compound & symmetry & case & theory & q$_{Bader}$(Zr) for one atom 3.0 Å from the defect center [e] & q$_{Bader}$(O) for one atom 3.0 Å from the defect center [e] & q$_{Bader}$(O) for one atom 3.2 Å from the defect center [e] & q$_{Bader}$(O) for one atom 3.4 Å from the defect center [e] & q$_{Bader}$(O) for one atom 3.5 Å from the defect center [e] & q$_{Bader}$(Zr) for one atom 3.5 Å from the defect center [e] \\
\hline
monoclinic zirconium oxide & P2$_{1}$/c, monoclinic & nearest-neighbor V$_\text{O}$–F$_\text{O}$ pair, charge state +1, at two O sites coordinated by 4 Zr at 2.15–2.27 Å and 3 Zr at 2.05–2.16 Å, respectively & DFT (r2SCAN) & 2.13 & -1.37 & -1.30 & -1.37 & -1.37 & 2.43 \\